DFT results

DD-PBE0 on HSE06 geometries gives Sn on Si's site next to a vacancy of Si in diamond cubic Si in Fd-3m (charge 0, spin 1, about D3d symmetry, nucleus: Si with 4 Si at 2.35 to 2.36 Å, 3.89 Å from the atom with the most spin, mean of 12 alike) (remark: the ground state is unsure; the isotropic part lacks core polarization) a ²⁹Si isotropic hyperfine coupling constant of -3.50 MHz and an anisotropic HF interaction constant b for ²⁹Si (defined by A∥ = a + 2b) of -1.40 MHz.